formula	space group	case	functional	remark	result
β-phase Si3N4 (0001) surface with areal densities of 6.0 NH2/nm² and 6.0 NH/nm²	-	band of the N-H stretch of hydrogen-bonded NH bonded to Hf and Si (one mode per cell) at the reacting site after the step N-H* + Hf(MeCp)2Me(OMe) → N-Hf(MeCp)2(OMe)* + CH4, 1.5 nm² supercell	rev-vdW-DF2	not checked against measurements; the product may have lower forms	infrared intensity per cell for polarization perpendicular to the surface 66 km/mol
amorphous In-Ga-Zn-O (In:Ga:Zn = 2:1:3)	-	O atom (of a hydroxyl; neighbours Zn at 1.98 Å (which has 4 O), In at 2.16 Å (5 O), Zn at 2.33 Å (4 O); H at 1.014 Å; 1.01 Å from the defect) at an O vacancy holding two H (charge +2; as one H on metal and a hydroxyl; the missing O was bonded to 1 In and 2 Zn; nearest metals Zn at 1.9 Å, In at 2.2 Å, Zn at 2.4 Å, In at 3.1 Å and Zn at 3.6 Å)	LAK ΔSCF on r²SCAN geometries	a learned potential made the glass; without the cell's charged background, about 0.2 eV higher per unit of positive charge	O 1s core-level binding energy shift relative to the O average in the defect-free film 1.25 eV
cubic Cu	Fm-3m, cubic	substrate-free layer, 3.1 nm thick, parallel to the (111) plane, 15 monolayers, 300 K, transport along [10-1]	PBEsol on rescaled r²SCAN geometries	not checked against measurements	ballistic-limit G/W (chemical potential shift Δμ = -0.2 eV) 46.0 G₀/nm; ballistic-limit G/W (chemical potential shift Δμ = -0.1 eV) 46.3 G₀/nm; ballistic-limit G/W (chemical potential shift Δμ = +0.1 eV) 47.1 G₀/nm; ballistic-limit G/W (chemical potential shift Δμ = +0.2 eV) 47.1 G₀/nm
aqueous conversion of [Hf(NH3)(OH)2(H2O)5]²⁺ (dodecahedral, singlet) to [Hf(NH3)(OH)2(H2O)4]²⁺ (pentagonal bipyramidal, singlet)	-	atom balance closed with H2O(liq)	ωB97M-V/SMD//B3LYP-D4 with no outer waters	not checked against measurements	ΔG⦵ at 25 °C -14.1 kJ/mol
CsCl-type LaTl	-	geometry optimized at the r²SCAN level	r²SCAN with spin–orbit coupling + Boltzmann transport with a constant relaxation time	the same calculation in r2SCAN missed its lab check on Hall coefficients for a constant mean free path; the mean Hall coefficient's sign depends on the scattering that is assumed	ordinary low-field Hall coefficient RH at 295 K (negative for electrons) -11.3 ×10⁻¹⁰ m³/C
surface reaction OSiO_ads → SiO_ads + O_ads on RhAl(110), Al/Rh termination	-	-	harmonic transition-state theory on optB88-vdW//rev-vdW-DF2	the same calculation in rev-vdW-DF2 missed its lab check on barriers	log10 k_fwd (s⁻¹) at 200 °C 3.0; log10 k_fwd (s⁻¹) at 300 °C 4.7; log10 k_fwd (s⁻¹) at 400 °C 5.9; log10 kb (s⁻¹ per site, unit coverages) at 300 °C 8.6
free-standing (201) slab of antipolar orthorhombic (Pbca) HfO2 with 8 cation layers	-	Miller indices referred to a 10.0 × 5.2 × 5.0 Å cell, clean surface	r²SCAN+rVV10	this method missed its lab check	(d_1,2 − d_bulk)/d_bulk for cation planes numbered from the surface (mean over both sides of the slab) -5.3 %; (d_2,3 − d_bulk)/d_bulk for cation planes numbered from the surface (mean over both sides of the slab) -0.5 %; (d_3,4 − d_bulk)/d_bulk for cation planes numbered from the surface (mean over both sides of the slab) 0.4 %; (d_4,5 − d_bulk)/d_bulk for cation planes numbered from the surface (mean over both sides of the slab) -1.3 %
HfCp(NMe2)3 adsorbed on α-cristobalite SiO2(101) with 2.4 OSiMe3 and 2.4 OH per nm²	-	undissociated, 0.61 molecules/nm²	r²SCAN+rVV10	distant slab atoms move, so it may depend on the cell's size; one of several forms of this termination	adsorbate net charge from Bader analysis 0.01 e; adsorption-induced vacuum level shift 0.09 eV
the reaction Ni(iPr-dad)2(g) + 2 SiH4(g) → NiSi2(s) + 4 CH3C(CH2)NH2(g) + 2 C2H4(g) + 2 H2(g)	-	iPr-dad: 1,4-diisopropyl-1,4-diazabutadiene	RPBE//rev-vdW-DF2	this method missed its lab check, putting depositions too far uphill	ΔE_rxn (electronic) -1.02 eV; reaction free energy at 200 °C with each gas at 1 bar -5.13 eV; reaction free energy at 300 °C with each gas at 1 bar -5.98 eV; reaction free energy at 400 °C with each gas at 1 bar -6.82 eV
an antiparallel bilayer of CdI2-type ZnCl2 on H-MoTe2 in AbA BaC stacking	-	sites lettered from the bottom, anions in capitals, strained to a common lattice	HSE06 on r²SCAN+rVV10 geometries	not checked against measurements	calculated band gap 1.53 eV
gas-phase dissociative electron attachment e⁻ + P(OMe)3 → P(OMe)2 + OCH3⁻	-	-	B2GP-PLYP-D3(BJ)//ωB97X-D3(BJ)	not checked against measurements	thermodynamic threshold (T = 0 K) 2.40 eV
product complex of the gas-phase protolysis Ru(EtCp)2 + HCl → Ru(EtCp)Cl + EtCpH	-	singlet; EtCpH: 1-ethylcyclopentadiene	ωB97X-D3(BJ)	-	ΔS(298 K, 1 bar) relative to separated reactants -150.9 J/(mol K); net Hirshfeld charge on the first reactant moiety 0.29 e
diffusion of the Si self-interstitial along the coincidence interface of Si-terminated CoSi2(111) with N-terminated wurtzite AlN(000-1)	-	matched at 9:13 surface cells, rotated by 13.9°, AlN strained by 0.7% and 0.7%	r2SCAN meta-GGA	this method missed its lab check; an idealized interface; the defect's lowest form includes an antisite, and might come apart	minimum migration barrier over directions, relative to the bulk value -1.56 eV; migration barrier in the easiest direction minus the bulk's, plus the segregation energy -3.39 eV
*AlH2 → *AlH + *H on Al3Ta(110) (Al-terminated)	-	-	r²SCAN+rVV10//rev-vdW-DF2	this method puts whole depositions too far uphill	surface reaction energy ΔE, each adsorbate in its own cell 0.78 eV
GaN:In (33.3 cat%), layered hexagonal structure with the layers fixed flat	-	+1% biaxial strain relative to the wurtzite phase's (0001) plane, one Ga32In16N48 SQS cell	GGA-PBEsol	not checked against measurements	cell length a 3.332 Å; c lattice parameter 5.174 Å
bare C54-phase TiSi2(001)	-	O atom (bonded to C, and to Ti of the surface) of intact adsorbed CO, θ = 0.64 nm⁻²	PBEsol ΔSCF on r²SCAN+rVV10 geometries	not checked against measurements; the thin slab distorts; the surface is metastable, as it has a lower form	O 1s CLS vs. C-bonded O in gas-phase CO (WF of the adsorbate-free surface added) -8.11 eV
the gas-phase dissociation WOCl⁺ → WCl⁺ + O	-	-	ωB97M-V//ωB97X-D3(BJ)	not checked against measurements	dissociation energy D_0 6.83 eV
ZrBr + Br⁺ + 2e⁻ channel in the electron ionization of gas-phase ZrBr2	-	-	PBE0-D3(BJ)//ωB97X-D3(BJ)	not checked against measurements; a ground state's spin is unsure	thermodynamic threshold (T = 0 K) 16.37 eV
vacuum-separated Hf0.5Zr0.5O2 (100) slab containing 8 cation layers and constructed from the monoclinic structure (space group P21/c)	-	Hf and Zr ordered on alternating planes, unpassivated	one-shot HSE06 on r²SCAN+rVV10 orbitals and geometries	not checked against measurements; the k-mesh can miss a band edge	mean electron affinity χ of the two faces, referenced to the bulk conduction band minimum 3.10 eV
rock-salt TiC	Fm-3m, cubic	-	TASK	not checked against measurements	AFS (sum of spin-up and spin-down) 13.1 Å⁻²; average Fermi velocity 7.58 ×10⁵ m/s; density of states at the Fermi level 0.113 states/(eV atom)
a single Re adatom on W(110)	-	-	transition-state theory on RPBE with r²SCAN+rVV10's prefactor	the same calculation in r2SCAN+rVV10 missed its lab check on barriers	surface-diffusion hop rate per path, lowest-barrier direction, 25 °C 2.3e-05 s⁻¹; surface-diffusion hop rate per path, lowest-barrier direction, 100 °C 0.055 s⁻¹; surface-diffusion hop rate per path, lowest-barrier direction, 250 °C 390 s⁻¹; surface-diffusion hop rate per path, lowest-barrier direction, 400 °C 53000 s⁻¹
4H-SiC	P6_3mc, hexagonal	complex formed by a vacancy on the carbon sublattice and a germanium-for-silicon substitution, 4H polytype, charge -1, spin 1/2, on the hexagonal site of C and the hexagonal site of Si, about C1 symmetry, nucleus: Si with 3 C at 1.88 to 1.91 Å, with the most spin	PBEsol on HSE06 geometries	-	atomic spin population (Voronoi partitioning) 0.324 electrons
gaseous GeMe2(SiH3)	-	name: dimethyl(silyl)germanium	ωB97X-D3(BJ)	-	Hirshfeld charge q(Ge) 0.19 e; stockholder (Hirshfeld) charge on each methyl ligand -0.07 e; net charge on the silyl ligand from Hirshfeld analysis -0.04 e; Hirshfeld atomic spin population of germanium 0.72; Hirshfeld spin population of each methyl group bound to the central atom 0.07; Hirshfeld spin on the silyl ligand 0.13
O-site N dopant in amorphous InGaZnO (In/Ga/Zn = 1/4/1)	-	O site with Ga–O = 1.91 Å, Zn–O = 1.92 Å and In–O = 2.44 Å before defect formation	HSE06 hybrid DFT	a learned potential made the glass; not checked against measurements, and a related check on crystals missed; a single hole may be bound too weakly; one site in one model	effective U of the defect -0.06 eV